Computed values

| crystal | space group | theory | result |
|---|---|---|---|
| Mg1 O5 Si1 V1 | #9 | r²SCAN+U | nearest neighbours (Si–O) 1.62 Å; nearest neighbours (V–O) 1.69 Å; nearest neighbours (Mg–O) 2.07 Å |
| SrPaO2N | I4/mcm | r²SCAN | nearest neighbours (Pa–N) 2.17 Å; nearest neighbours (Pa–O) 2.24 Å; nearest neighbours (Sr–O) 2.63 Å |
| half-Heusler HfIrAs | F-43m | r²SCAN | nearest neighbours (Hf–Ir) 2.64 Å; nearest neighbours (Ir–As) 2.64 Å |
| Ge1 Ni2 Pt8 | #12 | r²SCAN | nearest neighbours (Ni–Pt) 2.52 Å; nearest neighbours (Pt–Ge) 2.60 Å; nearest neighbours (Pt–Pt) 2.69 Å |
| Co1 K1 S3 V1 | #11 | r²SCAN | nearest neighbours (Co–S) 2.21 Å; nearest neighbours (V–S) 2.41 Å; nearest neighbours (K–S) 3.12 Å |
| Mn1 Ni1 O9 P2 Zn1 | #62 | r²SCAN+U | nearest neighbours (P–O) 1.51 Å; nearest neighbours (Mn–O) 1.73 Å; nearest neighbours (Ni–O) 1.95 Å; nearest neighbours (Zn–O) 1.98 Å |
| La3Co7C2 | R-3m | r²SCAN | nearest neighbours (Co–C) 1.95 Å; nearest neighbours (Co–Co) 2.49 Å; nearest neighbours (La–Co) 2.88 Å |
| AcAg2Ge2 | I4/mmm | r²SCAN | nearest neighbours (Ge–Ge) 2.51 Å; nearest neighbours (Ag–Ge) 2.69 Å; nearest neighbours (Ac–Ge) 3.41 Å |
| Zr2IrZn | P21/m | r²SCAN | nearest neighbours (Zr–Ir) 2.68 Å; nearest neighbours (Ir–Zn) 2.76 Å |
| Li1 S3 Ta1 | #12 | r²SCAN | nearest neighbours (Ta–S) 2.44 Å; nearest neighbours (Li–S) 2.56 Å |
| HoGa6 | P4/nbm | r²SCAN | nearest neighbours (Ga–Ga) 2.42 Å; nearest neighbours (Ho–Ga) 3.03 Å |
| Hf1 Rh4 Ti1 Zn2 | #123 | r²SCAN | nearest neighbours (Rh–Zn) 2.63 Å; nearest neighbours (Ti–Rh) 2.63 Å; nearest neighbours (Hf–Rh) 2.69 Å |
| Ga1 Sc2 Sn1 | #11 | r²SCAN | nearest neighbours (Ga–Sn) 2.73 Å; nearest neighbours (Sc–Ga) 2.83 Å |
| Ti2NbGa3 | Cmmm | r²SCAN | nearest neighbours (Ga–Ga) 2.76 Å; nearest neighbours (Ti–Ga) 2.79 Å; nearest neighbours (Nb–Ga) 2.81 Å; nearest neighbours (Ti–Nb) 2.81 Å |
| Fe4 Mn1 O10 Sr5 | #65 | r²SCAN+U | nearest neighbours (Mn–O) 1.92 Å; nearest neighbours (Fe–O) 1.97 Å; nearest neighbours (Sr–O) 2.63 Å |
| Hf3 N2 | #160 | r²SCAN | nearest neighbours (Hf–N) 2.23 Å |
| Ac2 H1 Li1 S3 | #71 | r²SCAN | nearest neighbours (Li–H) 2.11 Å; nearest neighbours (Li–S) 2.25 Å; nearest neighbours (Ac–S) 2.98 Å |
| Ag2 Ga3 Mg4 | #12 | r²SCAN | nearest neighbours (Ga–Ga) 2.65 Å; nearest neighbours (Mg–Ga) 2.81 Å; nearest neighbours (Ag–Ga) 2.86 Å |
| Ni1 Pt1 Rh1 Sn1 | #216 | r²SCAN | nearest neighbours (Ni–Pt) 2.68 Å; nearest neighbours (Ni–Rh) 2.68 Å; nearest neighbours (Rh–Sn) 2.68 Å |
| Mo6 Nb1 V3 | #2 | r²SCAN | nearest neighbours (V–Mo) 2.58 Å; nearest neighbours (Mo–Mo) 2.64 Å; nearest neighbours (Nb–V) 2.71 Å |
| F7 In3 Np1 | #8 | r²SCAN | nearest neighbours (Np–F) 2.13 Å; nearest neighbours (In–F) 2.33 Å |
| MgTi2O5 | P21 | r²SCAN | nearest neighbours (Ti–O) 1.79 Å; nearest neighbours (Mg–O) 1.98 Å |
| H1 I1 Pt1 | #40 | r²SCAN+rVV10 | nearest neighbours (Pt–H) 1.70 Å; nearest neighbours (Pt–I) 2.63 Å |
| CuPtTeO6 | C2/c | r²SCAN+U | nearest neighbours (Te–O) 1.93 Å; nearest neighbours (Cu–O) 1.98 Å; nearest neighbours (Pt–O) 1.99 Å |
| Pb3 Se1 Zr5 | #193 | r²SCAN | nearest neighbours (Zr–Se) 2.74 Å; nearest neighbours (Zr–Pb) 3.00 Å; nearest neighbours (Zr–Zr) 3.06 Å |
| F5 Fr1 K4 | #12 | r²SCAN | nearest neighbours (K–F) 2.59 Å; nearest neighbours (Fr–F) 2.92 Å |
| La1 S3 Y1 | #62 | r²SCAN | nearest neighbours (Y–S) 2.76 Å; nearest neighbours (La–S) 2.87 Å |
| Al2 Hf1 Pt9 | #123 | r²SCAN | nearest neighbours (Pt–Al) 2.72 Å; nearest neighbours (Pt–Pt) 2.75 Å; nearest neighbours (Hf–Pt) 2.78 Å |
| Cr1 N4 Na1 Pu2 | #63 | r²SCAN | nearest neighbours (Cr–N) 1.83 Å; nearest neighbours (Pu–N) 2.28 Å; nearest neighbours (Na–N) 2.78 Å |
| Bi1 Na1 Se3 Sr1 | #11 | r²SCAN+rVV10 | nearest neighbours (Bi–Se) 2.79 Å; nearest neighbours (Na–Se) 2.96 Å; nearest neighbours (Sr–Se) 3.05 Å |
| C3 W2 Zr2 | #12 | r²SCAN | nearest neighbours (W–C) 2.05 Å; nearest neighbours (Zr–C) 2.29 Å |
| ScMn5Ga7 | Imm2 | r²SCAN | nearest neighbours (Mn–Ga) 2.54 Å; nearest neighbours (Mn–Mn) 2.58 Å; nearest neighbours (Sc–Ga) 2.90 Å |